formula, symmetry, system, method, remark, result
ScZr5N6, "C2/m, No. 12", "(10-1) face, top layer ScZr5N6, then ScZr5N6", r²SCAN, -, mean of the two principal surface stresses (tension positive) 3.6 N/m
ordered Sn0.75Ge0.25Te, "P4/mmm, No. 123", "(110) face, top layer Sn3GeTe4, then Sn3GeTe4", r2SCAN+rVV10, -, mean of the two principal surface stresses (tension positive) -0.1 N/m
α-AlF3, -, "Be_Al defect, in the growth that favours it most", r2SCAN with HSE06 band edges, further charges may be stable, formation energy (EF = Eg/2) 0.09 eV
SrIn2O4, "Pnma, No. 62", "(101) face, top layer O (out of InO), then O, In (out of InO) and Sr", r²SCAN, -, surface energy per unit area 1.38 J/m2
Fe2ScF9, "P-3m1, No. 164", "(10-10) face, top layer a half layer of F, then FeF, 2 F and ScF, from the bulk band edges", r2SCAN+U, -, IP 10.77 eV
C22H18CuN2O18Yb2, "P-1, No. 2", -, HSE, -, calculated Eg (1L) 4.01 eV
SrBiF6, R-3m, -, r2SCAN+rVV10, -, local magnetic moment on Bi 0.12 μB; local magnetic moment on F 0.11 μB
diamond (C), -, B_C-S_C, r²SCAN, -, "ΔE relative to the closest pair (lowest found, q = +1, d = 2.52 Å) 0.86 eV; ΔE relative to the closest pair (lowest found, q = +1, d = 2.95 Å) 1.26 eV; ΔE relative to the closest pair (lowest found, q = +1, d = 3.56 Å) 1.51 eV"